Within PBE, ordered Sn0.5Si0.5C (space group P3m1, no. 156) is found to have a mean electron effective mass of 0.41 m_e. CsCNS (space group Pnma) was studied in r2SCAN+rVV10, where its mean electron effective mass equals 0.86 m_e. Within PBEsol, HfO6PbSr2 (space group Fm-3m, no. 225) (under an applied pressure of 3 GPa) is found to have a mean electron effective mass of 0.33 m_e. BrClCs2I4Sn (space group I4mm, no. 107) (+1.5% biaxial strain parallel to (001)) was studied in MS2, where its mean electron effective mass equals 0.38 m_e.